DFT results

Compound  Space group  Theory  Excess of the least direct gap over the band gap by DD-r2SCANH [eV]
Pt1 S1 Sn1  P2_13  DD-r2SCANH with spin-orbit coupling  0.30
Sc2Ti2O7  C2/m  DD-r2SCANH  0.13
As1 Cd2 P3 Sn2  C2  DD-r2SCANH with spin-orbit coupling  0.00
calcium fluoride  Pnma  DD-r2SCANH  0.00